First-principles data

At the r2SCAN+U level, Cu3Ni4ZrO12 (Im-3) shows a shortest Cu–O distance of 1.89 Å, a shortest Ni–O distance of 1.92 Å and a shortest Zr–O distance of 2.44 Å.

According to r2SCAN, Na3MnPu3S8 (R-3m) has a shortest Mn–S distance of 2.54 Å, a shortest Pu–S distance of 2.75 Å and a shortest Na–S distance of 2.88 Å.

According to r2SCAN+rVV10, Pb3O2Br2 (Pnma) has a shortest Pb–O distance of 2.24 Å and a shortest Pb–Br distance of 3.05 Å.

At the r2SCAN level, PtSiS (P213) shows a shortest Si–S distance of 2.21 Å and a shortest Pt–Si distance of 2.39 Å.

According to r2SCAN, Y4ON3 (Pm-3m) has a shortest Y–N distance of 2.43 Å and a shortest Y–O distance of 2.43 Å.

At the r2SCAN+rVV10 level, C8H18Cl2Cu2S2 (P21/c) shows a shortest C–H distance of 1.09 Å, a shortest C–S distance of 1.82 Å, a shortest Cu–S distance of 2.24 Å and a shortest Cu–Cl distance of 2.34 Å.

At the r2SCAN+rVV10 level, Pb4MgSe5 (R-3m) shows a shortest Mg–Se distance of 2.83 Å and a shortest Pb–Se distance of 3.05 Å.

According to r2SCAN, LaAuZnAs2 (P3m1) has a shortest Au–As distance of 2.55 Å, a shortest Zn–As distance of 2.55 Å and a shortest La–As distance of 3.07 Å.

At the r2SCAN+rVV10 level, Ba2PtAs3 (Fmmm) shows a shortest Pt–As distance of 2.40 Å, a smallest arsenic–arsenic separation d_min of 2.44 Å and a shortest Ba–As distance of 3.27 Å.

According to r2SCAN, Pt5Zn (C2/m) has a shortest Pt–Zn distance of 2.68 Å and a smallest platinum–platinum separation d_min of 2.73 Å.

According to r2SCAN, Rb2HPO4 (P21) has a shortest H–O distance of 1.00 Å, a shortest P–O distance of 1.51 Å and a shortest Rb–O distance of 2.76 Å.

At the r2SCAN level, Zr3NbAl2C2 (P3m1) shows a shortest Nb–C distance of 2.22 Å, a shortest Zr–C distance of 2.27 Å, a shortest Nb–Al distance of 2.90 Å and a shortest Zr–Al distance of 3.03 Å.

At the r2SCAN level, NdWO4Cl (C2/m) shows a shortest W–O distance of 1.76 Å, a shortest Nd–O distance of 2.40 Å and a shortest Nd–Cl distance of 2.81 Å.

According to r2SCAN+U+rVV10, Tl2CdMnBr6 (R-3) has a shortest Mn–Br distance of 2.67 Å, a shortest Cd–Br distance of 2.75 Å and a shortest Tl–Br distance of 3.28 Å.

At the r2SCAN+rVV10 level, CsLi2SeBr (I4mm) shows a shortest Li–Se distance of 2.48 Å, a shortest Li–Br distance of 2.67 Å and a shortest Cs–Se distance of 3.71 Å.

At the r2SCAN level, Ag2BeGeO4 (I-4) shows a shortest Be–O distance of 1.64 Å, a shortest Ge–O distance of 1.76 Å and a shortest Ag–O distance of 2.39 Å.